Computed values

formula; symmetry; theory; result
orthorhombic Be2Os(CN)6; Immm, #71; r²SCAN; high-frequency relative permittivity 2.72
tetragonal Rh2Pd2Be3Al; P4/mmm, #123; linear response in PBEsol; electron-phonon interaction constant λ 0.13
monoclinic La4Y2B2N7; C2/m, #12; r2SCAN+rVV10; atomic volume 15 Å³ per atom
tetragonal MgIn2S4; I-4, #82; r²SCAN; formation energy per atom -1.0 eV per atom